[OFR2] Mg2RhNiSb2 in C2/c, Si substituting for Sb, 1 in 8: average DOS within approximately ±0.4 eV of the Fermi level = 0.565 states/eV per atom
[r²SCAN] monoclinic ordered In₀.₇₅Ga₀.₂₅P₀.₂₅Sb₀.₇₅ in Cm, (0 1 0) surface plane, 8.8 Å thick: avg. NN distance rNN = 2.597 Å, slab thickness d between the centres of the outermost atoms = 7.472 Å, smallest interatomic separation = 2.320 Å